At the ωB97M-V//ωB97X-D3(BJ) level, gaseous MoO2(NH2)2 (name: diamidodioxomolybdenum) shows a Mo 4d share of the extra electron's orbital in the relaxed anion of 65 %, a O 2p share of the extra electron's orbital in the relaxed anion of 18 %, a N 2p share of the extra electron's orbital in the relaxed anion of 5 %, a H 1s share of the extra electron's orbital in the relaxed anion of 4 %, a share of the extra electron's orbital in the relaxed anion that lies outside the free atoms' occupied shells of 4 % and a root-mean-square radius of the extra electron's orbital in the relaxed anion of 1.5 Å. According to scalar-relativistic r2SCAN, an isolated system of one neutral phosphorus atom and one neutral strontium atom (spin treatment: unrestricted, state: lowest found) has an expectation value of S² (1.1 Å apart) of 0.75, an expectation value of S² (1.2 Å apart) of 0.75, an expectation value of S² (1.3 Å apart) of 0.75, an expectation value of S² (1.4 Å apart) of 0.75, an expectation value of S² (1.5 Å apart) of 0.75 and an expectation value of S² (1.6 Å apart) of 0.75. According to r2SCAN, an O atom (bonded to 1 Ga and 2 Zn; 3.72 Å from the defect) at interstitial H (charge -1; as a hydroxyl; nearest metals Zn at 2.4 Å, Ga at 2.5 Å, Ga at 2.7 Å, Zn at 2.9 Å and Zn at 2.9 Å) in amorphous InGaZnO4 (remark: not checked against measurements; a learned potential made the glass; it may ionize in a larger cell; metals trap two of the electrons, and in HSE06 such forms are almost never as stable as charge +1; without the cell's charged background, about 0.2 eV higher per unit of positive charge; with the core hole its sign may differ) has an initial-state O 1s binding-energy shift (relative to its element's mean in the defect-free film) of -0.11 eV and an initial-state O 1s binding-energy shift (relative to the same atom without the defect) of 0.07 eV. According to r2SCAN, wurtzite GaN with Li on 8.33% of the cation sites and Nb on 8.33% of the cation sites (stress-free, one quasi-random Ga40Li4Nb4N48 cell) (remark: not checked against measurements) has a lattice constant a of 3.225 Å and a lattice constant c of 5.180 Å. At the ωB97M-V//ωB97X-D3(BJ) level, the gas-phase dissociative ionization e⁻ + Ti(SMe)4 → Ti(SMe)3 + SMe⁺ + 2 e⁻ (remark: not checked against measurements) shows a thermochemical threshold energy at 0 K of 11.95 eV. According to r2SCAN on r2SCAN+rVV10 geometries, a Ru atom (in a molecule with no bond to the surface; bonded to 10 C) of intact adsorbed (2,4-dimethylpentadienyl)(ethylcyclopentadienyl)ruthenium on (101)-oriented α-cristobalite SiO<sub>2</sub> with a single-silanol surface concentration of 4.9 × 10¹⁴ cm⁻² (adsorbate coverage of 0.61 per nm²) has a Bader charge of Ru (ground state) of 0.61 e, a Bader charge of Ru (with the core hole, counting its charge) of 0.34 e and an adsorbate's gain of Bader electrons with the core hole (which overstates the charge transfer) of 0.07. At the r2SCAN+rVV10 level, the etch step (*Ge)(*Si)(*SiH)SiH + H2O2(g) → (*Ge)(*SiH)SiH(OH) + *Si(OH) (H2O2 breaking the Si-Si back bond; Ge in place of one of the site's Si neighbours) on Si(100)-(2×1), with one H on each dimer atom (1.18 nm² cell) shows a length of the new Si-O bond in the product (shorter of two) of 1.68 Å and a length of the new Si-O bond in the product (longer of two) of 1.71 Å. According to PBEsol on HSE06 geometries, an O vacancy (charge 0; 1.7 Å into the amorphous SiO2 from the interface; nearest its centre are Si at 1.4 Å, Si at 1.4 Å and O at 2.2 Å) in a stack of amorphous Al2O3 on amorphous SiO2 (remark: atoms' shifts narrowly missed their lab check; one small model of the interface) has an initial-state O 1s binding-energy shift caused by the defect (mean over 2 atoms 3.8 Å from the defect's centre) of 0.00 eV and an initial-state Al 2p binding-energy shift caused by the defect (one atom 3.9 Å from the defect's centre) of 0.09 eV. According to LAK on r2SCAN geometries, a Ga atom (neighbours O at 1.80, 1.81 and 1.84 Å; nearest metal Zn at 3.02 Å; 2.02 Å from the defect) at an O vacancy (charge +1; the missing O was bonded to 1 In, 1 Ga and 2 Zn; nearest metals Ga at 2.0 Å, Zn at 2.1 Å, Zn at 2.3 Å, In at 2.6 Å and Ga at 3.3 Å) in amorphous In-Ga-Zn-O (In:Ga:Zn = 3:1:2) (remark: not checked against measurements; a learned potential made the glass; the isotropic part lacks core polarization; this form is never the stable one in HSE06) has an isotropic ⁶⁹Ga hyperfine coupling of 532 MHz, a principal ⁶⁹Ga hyperfine value (smallest in size) of 494 MHz, a principal ⁶⁹Ga hyperfine value (middle in size) of 494 MHz and a principal ⁶⁹Ga hyperfine value (largest in size) of 608 MHz. According to r2SCAN+rVV10, the reaction Hf-O + NH3 → Hf-NH2 + H-O of one molecule with one Hf-O bond in glassy HfSiO<sub>4</sub> (at one representative 2.11 Å Hf–O bond, attacked Hf coordinated by 6 O, leaving O by 1 Si and 2 Hf at 92° and 135° to that bond) (remark: a learned potential made the glass) has a zero-point correction to the energy of the molecule beside the bond before it reacts (relative to the free gas and the empty glass) of 0.18 eV. According to rev-vdW-DF2, the dissociation of adsorbed CHCCHCO into adsorbed CCCHCO and H on Ru(10-11) has a C-H distance in the transition state (breaking bond) of 1.65 Å, a magnitude of the transition state's imaginary frequency (rigid slab) of 804 cm-1, a net Bader charge on the adsorbate in the transition state of -1.21 e and a zero-point correction to the forward barrier of -0.15 eV. According to r2SCAN, a freestanding 0.64-nm-thick (100)-oriented thin film of titanium nitride (TiN) (Fm-3m, no. 225) (3 atomic layers thick, top surface covered by an ordered hydrogen overlayer at 5.6 atoms nm⁻²) (remark: not checked against measurements; the adsorbed layer is unstable against desorbing as molecules) has an adsorption energy per H atom (against ½ H2, negative if bound, without zero-point energy) of 0.31 eV.